Simulation summary

r2SCAN gives Ge1 Ir1 Mo1 [F-43m, no. 216] a density of 11.66 g/cm³, a mean distance to the nearest neighbour of 2.555 Å, a lattice constant a of 5.902 Å and a mean distance from the Mo site to its 4 nearest neighbours of 2.555 Å.
r²SCAN+D3(BJ) gives Ga2Se3 [Cmc21] a density of 5.378 g/cm³, a mean distance to the nearest neighbour of 2.418 Å, a lattice constant a of 3.806 Å, a lattice constant b of 19.58 Å, a lattice constant c of 6.235 Å and a mean distance from Se to its 3 nearest neighbours of 2.514 Å.